formula  symmetry  case  method  calculated smallest direct gap [eV]  observed
Mg2Si (magnesium silicide)  Fm-3m  -1% uniaxial strain along [111]  vdW-DF-C09  1.911  unstrained Mg2Si (fluorite, Fm-3m): smallest direct gap = 2.1 eV (Γ15 to Γ1 transition, from optical spectra)